An ordered alloy with Bi substituting for 1 of 16 Cu atoms in Cu in Fm-3m (charge-neutral Cu15Bi supercell (Im-3m)) was studied in RPBE, where its average lattice constant a (per host unit cell) equals 3.778 Å.